rev-vdW-DF2//r²SCAN+rVV10 run on SiH3(NiPr2) adsorbed on α-quartz SiO2(0001) with 9.7 geminal silanols per nm², coverage 0.70 per nm², intact (remark: the same calculation in r2SCAN+rVV10 missed its lab check) finished: binding energy to the surface (negative if bound) = -0.61 eV